K3ScCl6 [R-3], +1.6% uniaxial strain along [0001] | PBEsol | elastic strain energy 0.403 meV per atom | uniaxial normal stress (compression negative) 0.270 GPa
isoferroplatinum (FePt3), +0.8% equibiaxial strain in (001) | MEAM (force field) (remark: not the ground state) | elastic strain energy 1.238 meV per atom | mean in-plane stress σ∥ (positive = tensile) 1.702 GPa
AcScTeO6 [P312], -2% uniaxial strain along [0001] | MACE-MPA-0+D3(BJ) (machine-learned potential) | elastic strain energy 2.112 meV per atom | uniaxial normal stress (compression negative) -2.270 GPa
Ag1 C1 N1 S1 [R3m], +1.5% strain along [1-100], no Poisson relaxation | PBEsol | elastic strain energy 0.482 meV per atom | uniaxial normal stress (compression negative) 0.471 GPa
Hg1 Mg2 Te4 Zn1 [Pmm2], under biaxial strain of +1.6% in the (100) plane, other dimensions fixed | PBEsol | elastic strain energy 4.641 meV per atom | mean in-plane stress σ∥ (positive = tensile) 1.397 GPa
Bi2 O1 S2 [Ibam], +3% [100]/[001] shear strain | PBEsol | elastic strain energy 1.295 meV per atom | shear stress σs 0.672 GPa
Cd1 H5 Rb3 [I4/mcm], under biaxial strain of +2.4% in the (001) plane, other dimensions fixed | PBEsol | elastic strain energy 2.222 meV per atom | mean in-plane stress σ∥ (positive = tensile) 0.681 GPa
Ge1 Sn1 [P3m1], -0.75% equibiaxial strain in (11-20) | GFN1-xTB (tight binding) | elastic strain energy 0.836 meV per atom | mean in-plane stress σ∥ (positive = tensile) -0.685 GPa